Computed values

Within DFT (r2SCAN), hexagonal Ba₃YIr₂O₉ (P6₃/mmc, no. 194) is found to have a net moment of 0.06 μB/atom.
Within DFT (r2SCAN), tetragonal Sc₅GaSb₂ (I4/mcm, no. 140) is found to have a net moment of 0.50 μB/atom.
monoclinic LiTl₂CeBr₆ (P2₁/c, no. 14) was studied in r2SCAN+U, where its net moment equals 0.10 μB/atom.
Na3CoPd3O8 (C2/m) was studied in r2SCAN+U, where its net moment equals 0.00 μB/atom.
tetragonal CeSbTe (P4/nmm, no. 129) was studied in r2SCAN+rVV10, where its net moment equals 0.00 μB/atom.
cubic SrCrAmNbO₆ (F4̄3m, no. 216) was studied in r2SCAN+U, where its net moment equals 0.40 μB/atom.
Within DFT (r2SCAN), Ni3Pt12Zn (P4/mmm) is found to have a net moment of 0.00 μB/atom.
tetragonal VPdAu₆ (P4/mmm, no. 123) was studied in DFT (r2SCAN), where its net moment equals 0.00 μB/atom.
Within DFT (r2SCAN), tetragonal La₆FeNiIn₂ (I4mm, no. 107) is found to have a net moment of 0.00 μB/atom.
Within DFT (r2SCAN), cubic Ta₆VAl (Pm3̄, no. 200) is found to have a net moment of 0.16 μB/atom.
La7As5P (Cmcm) was studied in r2SCAN+rVV10, where its net moment equals 0.07 μB/atom.
Within DFT (r2SCAN), FeCo5Ge3 (P63/mcm) is found to have a net moment of 0.50 μB/atom.